- O atom in an interstitial site of the asymmetric 64° (8 -9 1 12)/(3 2 -5 -18) GB in hcp Ru, site ranked 47 of 159 from the most stable by a learned potential, 0.8 solute atoms per nm²: r²SCAN shortest oxygen-ruthenium distance 1.97 Å, q_Bader(O solute) -0.99 e, Voronoi polyhedron volume of the O impurity 10.2 Å3